At the HSE12s level, a neutral vacant In site in CaInO₂Cl in C2/m (30-atom supercell) shows a calculated energy of the lowest unoccupied state relative to the highest occupied state of 2.304 eV, a total magnetic moment per cell of 3 μB and a largest local magnetic moment (spin contribution) of 0.875 μB.
According to HSE06, Rh₂Ni in P3̄m1 (remark: doubtful: it includes the strain energy of another functional's geometry) has an E_form of -0.01 eV atom⁻¹.
At the BEEF-vdW level, the (110) CaY₈ surface in I4/mmm (t_film = 22.6 Å) shows a near-Fermi-level density of states (DOS, window half-width ≈ 0.2 eV) of 2.043 states/eV per atom.
At the r2SCAN level, the (010) Cu₂O₃ surface in Fdd2 (t_film = 8.9 Å) shows an IP of 6.92 eV.
According to PBEsol+DMFT, SrAgCrSe₃ in P2₁/m has a largest screened d-shell local moment in the paramagnetic phase of 3.278 μB and a maximum short-time (τ = 0) d-shell moment of 3.471 μB.
According to BEEF-vdW, a neutral vacant Ta site (4-fold site) in Ta₄IrC₂ in Cmcm (42-atom cell, chemical potentials of the pure elements) (remark: doubtful: it includes the strain energy of another functional's geometry) has a formation enthalpy of 4.62 eV.
At the HSEsol level, a Br-for-Se substitution (next to 3 Mo) in TiMo₃Se₆Te₂ in Imm2 (1/12 substitution) shows a near-Fermi-level density of states (DOS, window half-width ≈ 0.4 eV) of 0.159 states/eV per atom.
At the LDA level, VNiGe in P2₁/m (remark: doubtful: it includes the strain energy of another functional's geometry) shows an E_form of -0.31 eV atom⁻¹.